Formula  Symmetry  Case  Functional  Remark  Result
tetragonal Ti2CoNiPt2Al2  P-4m2  -  r²SCAN + SOC  -  orbital moment of Co for a-axis magnetisation 0.039 μB; μ_orb of Ti (spins ∥ b) -0.007 μB; μ_orb of Co (spins ∥ b) 0.036 μB
triclinic C16H18AuCl2NO2  P-1  -  r²SCAN+rVV10  -  Au NQCC (absolute value) 538 MHz; position of the highest-frequency peak in the gold NQR spectrum 276 MHz
tetragonal Co2Si3  P-4c2  -  DFT (r2SCAN)  has imaginary modes; without LO-TO splitting  maximum zone-center phonon frequency (no LO-TO splitting) 468 1/cm
orthorhombic Na2GaVF8  Cmmm  -  r²SCAN + SOC  -  magnetocrystalline anisotropy constant 0.060 MJ/m³; magnetic anisotropy energy (MAE) 0.056 meV per magnetic atom
orthorhombic Sc4IrGa3  Pmm2  193Ir Mössbauer parameters  DFT (r2SCAN)  -  quadrupole splitting (QS) at the Ir site 3.27 mm/s; electric field gradient Vzz at Ir 20.9 ×10²¹ V/m²; EFG asymmetry parameter η at the Ir site 0.26
MnNb3Se6  P6322  neutral Nb vacancy, site 4f at 1/3 2/3 0.0, Nb-rich  DFT (r2SCAN)  ends as Mn on Nb's site beside a vacancy of Mn  energy of formation 3.20 eV
m-hafnia  -  oxygen-tungsten pair (O(i)–W(Hf))  hybrid DFT (HSE06)  the host may rearrange around W_Hf–O_i(-4); shallow levels aren't counted  lowest stable net charge -4 e
tetragonal Ni4Rh4Zn  I4/mmm  -  r²SCAN + SOC  -  magnetocrystalline anisotropy constant 2.20 MJ/m³; magnetic anisotropy energy (MAE) 0.19 meV per magnetic atom; μ₀H_K 7.6 T; magnetic hardness parameter κ 2.28; theoretical maximum energy product 105 kJ/m³
rhombohedral Zn4Se3S  R3m  p-type conduction  HSE06 + SOC  -  maximum power factor per unit relaxation time (PF/τ) at 300 K 4.1 ×10¹⁰ W/(m K² s); maximum power factor per unit relaxation time (PF/τ) at 600 K 15 ×10¹⁰ W/(m K² s); maximum power factor per unit relaxation time (PF/τ) at 900 K 32 ×10¹⁰ W/(m K² s)
rhombohedral LaMg2AgAu4  R-3m  -  DFT (r2SCAN)  -  electric field gradient Vzz at Ag 0.30 ×10²¹ V/m²
monoclinic Y6Au2C  P2_1/c  197Au Mössbauer parameters  DFT (r2SCAN)  -  quadrupole splitting (QS) at the Au site 0.94 mm/s; electric field gradient Vzz at Au 8.58 ×10²¹ V/m²; EFG asymmetry parameter η at the Au site 0.42
tetragonal CaAu2O4  I4_1/a  p-type conduction  HSE06 + SOC  -  absolute Seebeck coefficient S(T = 600 K) at doping level N = 1e+18 cm⁻³ 763 uV/K; absolute Seebeck coefficient S(T = 600 K) at doping level N = 1e+19 cm⁻³ 565 uV/K; absolute Seebeck coefficient S(T = 600 K) at doping level N = 1e+20 cm⁻³ 369 uV/K; absolute Seebeck coefficient S(T = 600 K) at doping level N = 1e+21 cm⁻³ 192 uV/K
monoclinic CsTlHgSe2  P2/c  -  r²SCAN+rVV10  -  electric field gradient Vzz at Hg -62.1 ×10²¹ V/m²; EFG asymmetry parameter η at the Hg site 0.07; Hg NQCC (absolute value) 581 MHz; position of the highest-frequency peak in the mercury NQR spectrum 291 MHz
3R-molybdenum diselenide  -  interstitial selenium diffusion, path: the easiest  r²SCAN+rVV10 on a learned potential's paths  -  migration energy barrier 0.29 eV
orthorhombic rhodium sesquioxide  Pbcn  -  DFT (r2SCAN)  -  polaron-renormalized electron effective mass 1.4 m_0; hole polaron effective mass 3.0 m_0
monoclinic La2ZnMnO6  C2/m  -  r²SCAN + SOC  -  orbital moment per Mn atom for M ∥ [−0.61 1 −0.58] -0.014 μB; orbital moment per Mn atom for M ∥ [0.82 1 0.66] -0.014 μB
Ba3CdTa2O9  P-3m1  W on Ta's site  r²SCAN with HSE06 band edges  further charges may be stable  (0/+1) CTL above the VBM 4.02 eV; (0/+1) CTL below the CBM 1.07 eV; (−1/0) CTL above the VBM 4.36 eV; (−1/0) CTL below the CBM 0.74 eV; (−2/−1) CTL above the VBM 4.60 eV; (−2/−1) CTL below the CBM 0.50 eV
LaCmV2O8  I-4m2  -  r²SCAN + SOC  -  magnetocrystalline anisotropy constant 1.17 MJ/m³; magnetic anisotropy energy (MAE) 1.3 meV per magnetic atom
triclinic Cs2AcPu3O12  P-1  -  DFT (r2SCAN)  -  formation enthalpy -2.76 eV atom⁻¹
orthorhombic ScZrCo2Al  Imm2  -  r²SCAN + SOC  -  orbital moment per Sc atom for M ∥ [0 0.32 1] -0.003 μB; orbital moment per Zr atom for M ∥ [0 0.32 1] -0.002 μB; orbital moment per Co atom for M ∥ [0 0.32 1] 0.045 μB; orbital moment per Sc atom for M ∥ [0 1 −0.15] -0.002 μB; orbital moment per Zr atom for M ∥ [0 1 −0.15] -0.001 μB; orbital moment per Co atom for M ∥ [0 1 −0.15] 0.039 μB
cubic Mg3ZrIr4  Im-3m  -  DFT (r2SCAN)  -  electric field gradient Vzz at Ir 11.4 ×10²¹ V/m²
triclinic HfZr3O8  P1  manganese atom occupying a hafnium lattice site  r²SCAN with HSE06 band edges  -  zero-phonon line energy E_ZPL for capture of a hole by the defect with charge -2 3.08 eV
tetragonal TaNb5Sn2  P-4m2  -  DFT (r2SCAN)  -  position of the lowest plasmon resonance 18.90 eV; width of the hyperbolic frequency range 0.00 eV
monoclinic Sr2La3Ti2O10  Pm  -  r²SCAN+U  -  average net Bader charge per Sr atom 1.59 e; average net Bader charge per La atom 2.10 e; average net Bader charge per Ti atom 2.19 e; average net Bader charge per O atom -1.39 e
Sc2WO6  P42/mnm  interstitial W  r²SCAN with HSE06 band edges  further charges may be stable  (+2/+4) CTL above the VBM 2.79 eV; (+2/+4) CTL below the CBM 1.14 eV; (+1/+2) CTL above the VBM 2.99 eV; (+1/+2) CTL below the CBM 0.94 eV; (0/+1) CTL above the VBM 3.32 eV; (0/+1) CTL below the CBM 0.61 eV
monoclinic La8IrCu2  C2/m  193Ir Mössbauer parameters  DFT (r2SCAN)  -  quadrupole splitting (QS) at the Ir site -1.60 mm/s; electric field gradient Vzz at Ir -9.85 ×10²¹ V/m²; EFG asymmetry parameter η at the Ir site 0.56
Ba3Ca2Si2N6  C2/c  electrons  r²SCAN + SOC  -  maximum power factor per unit relaxation time (PF/τ) at 600 K 8.4 ×10¹⁰ W/(m K² s); maximum power factor per unit relaxation time (PF/τ) at 900 K 14 ×10¹⁰ W/(m K² s)
rhombohedral La2Ir3Ga  R-3m  193Ir Mössbauer parameters  DFT (r2SCAN)  -  quadrupole splitting (QS) at the Ir site 4.42 mm/s; electric field gradient Vzz at Ir 26.8 ×10²¹ V/m²; EFG asymmetry parameter η at the Ir site 0.66
tetragonal BaPdPtAl2  P4/nmm  -  DFT (r2SCAN)  -  electric field gradient Vzz at Ba 0.26 ×10²¹ V/m²; Ba NQCC (absolute value) 1.51 MHz; position of the highest-frequency peak in the barium NQR spectrum 0.755 MHz
monoclinic BaCaGaF7  P2/c  electrons in the conduction band  HSE06 + SOC  -  maximum power factor per unit relaxation time (PF/τ) at 300 K 3.1 ×10¹⁰ W/(m K² s); maximum power factor per unit relaxation time (PF/τ) at 600 K 8.4 ×10¹⁰ W/(m K² s); maximum power factor per unit relaxation time (PF/τ) at 900 K 15 ×10¹⁰ W/(m K² s)
hexagonal HfIr3B4  P6_3/m  193Ir Mössbauer parameters  DFT (r2SCAN)  -  quadrupole splitting (QS) at the Ir site 1.72 mm/s; electric field gradient Vzz at Ir 10.8 ×10²¹ V/m²; EFG asymmetry parameter η at the Ir site 0.48
tetragonal Fr2CuF8  I4/mmm  -  DFT (r2SCAN)  -  Cu 3d orbital occupancy per atom 8.6; occupied Cu 3d band center relative to the valence band maximum -4.20 eV; F 2p orbital occupancy per atom 5.4; occupied F 2p band center relative to the valence band maximum -2.34 eV